With GGA-PBEsol, we obtain for CuAlTe2 (space group I-42d) (at 1 GPa) a lowest optical phonon at the zone centre (negative if imaginary) of 55.13 cm⁻¹, a mean lattice thermal conductivity at 300 K of 12.99 W/(m K), a lattice thermal conductivity across the c axis at 300 K of 13.13 W/(m K), a lattice thermal conductivity along the c axis at 300 K of 12.71 W/(m K) and a mean lattice thermal conductivity at 300 K with a single isotope of each element of 13.32 W/(m K). In the lab, CuAlTe2 (chalcopyrite, I-42d) at ambient pressure shows a thermal conductivity of 0.0325 W/(cm K), or 3.25 W/(m K) and a thermal conductivity of 0.032 W/(cm K).

With MACE-MPA-0 (machine-learned potential), we obtain for LaLuS3 (space group Pnma) a lowest optical phonon at the zone centre (negative if imaginary) of 28.09 cm⁻¹.

With GGA-PBEsol, we obtain for calcium carbide (Ca2C) (space group Fm-3m, #225) a lowest optical phonon at the zone centre (negative if imaginary) of 224.6 cm⁻¹.

Calculations on Ni2In3 (space group P-3m1) with r²SCAN yield a lowest optical phonon at the zone centre (negative if imaginary) of 112.0 cm⁻¹.

With HSE, we obtain for Nb5In (space group P4/mmm) a lowest optical phonon at the zone centre (negative if imaginary) of 88.44 cm⁻¹.

With GGA-PBEsol, we obtain for gold tin antimonide (AuSn2Sb) (space group R-3m, #166) ((0001) in-plane biaxial strain of +3%) a lowest optical phonon at the zone centre (negative if imaginary) of 65.16 cm⁻¹.

Calculations on Ta2Nb4C3 (space group P-3m1) with GGA-PBEsol yield a lowest optical phonon at the zone centre (negative if imaginary) of 53.60 cm⁻¹, a resistivity from phonons at 300 K (in the basal plane) of 27.38 μΩ cm, a resistivity from phonons at 300 K (along c) of 25.40 μΩ cm, an electron-phonon coupling constant λ of 0.286 and an electrons' mean free path at 300 K of 11.28 nm.

Calculations on hafnium molybdenum nitride (HfMo3N4) (space group Pm-3m, #221) with GGA-PBEsol yield a lowest optical phonon at the zone centre (negative if imaginary) of -327.9 cm⁻¹.

With DFT-LDA, we obtain for CuAlSnSe4 (space group I-4) (+1% biaxial strain in the (001) plane) a lowest optical phonon at the zone centre (negative if imaginary) of 67.18 cm⁻¹.

With GGA-PBEsol, we obtain for cadmium indium tin oxide (CdIn2SnO6) (space group R3, #146) (+3% axial strain in the [1-100] direction) a lowest optical phonon at the zone centre (negative if imaginary) of 98.64 cm⁻¹.

Calculations on Ti3Si4C7 (space group R3m) (+2% biaxial strain in the (10-10) plane, other dimensions held) with r²SCAN yield a lowest optical phonon at the zone centre (negative if imaginary) of 55.79 cm⁻¹, a mean electronic relative permittivity of 11.12 and a long-wavelength refractive index (mean over directions) of 3.335.

Calculations on GdScO2 (space group R-3m) (on the lattice of LuScO2) with SevenNet-l3i5 (machine-learned potential) yield a lowest optical phonon at the zone centre (negative if imaginary) of 84.71 cm⁻¹.